DFT results

| Crystal | Space group | System | Functional | Strain energy [meV atom⁻¹] | Stress along the uniaxial loading direction (positive for tension) [GPa] |
|---|---|---|---|---|---|
| ZnWO4 | P2/c | +1.5% uniaxial strain along [100] | GGA-PBEsol | 1.077 | 2.298 |
| zinc-blende GaSb | F-43m | +2% uniaxial strain along [111] | GGA-PBEsol | 3.181 | 1.815 |